Computed values

[DFT (r2SCAN)] HfZrN [P3m1]: magnetic moment per atom = 0.07 μB/atom
[r2SCAN+rVV10] Bi4SeS5 [R-3m]: average volume per atom = 26.6 Å³ per atom
[DFT (r2SCAN)] Y3Pd2In3 [P-62m]: modulus of elasticity in shear = 34 GPa, tensile modulus = 90 GPa
[DFT (r2SCAN)] Sc₂Mn₃Ir [C2/m], (100) face: surface energy per unit area = 1.85 J/m2